Calculated properties

[DD-PBE0] H at an interstitial site in amorphous InGaZnO4 formed by cooling at 3 K/ps, sample #8 (168 atoms), Fermi level at the CBM, relative to ½H2 (remark: a learned potential made the glass; the activation energy is too high, to judge by measurements): formation energy of the most stable site plus percolation barrier for migration, charge +1 = 0.68 eV